DFT results

| Crystal | System | Functional | Remark | net areal density of Mo atoms added per cycle at 100 °C [atoms/nm²] |
|---|---|---|---|---|
| thermal ALD of Mo on Mo(110) from Mo(C6H6)2, then CH3OH | doses: 10 Pa for 2 s then 100 Pa for 10 s, with 5 s purges | a mean-field microkinetic model on RPBE//rev-vdW-DF2 (worse than guessing on published processes) | this model missed its lab check; the model has no sink for the precursor's carbon, so any that stays limits growth; saturation is unsure, as dense layers rebuild the surface; no growth of Mo, with solid C favoured; that may be false, as this functional puts deposition too far uphill | 0.00 |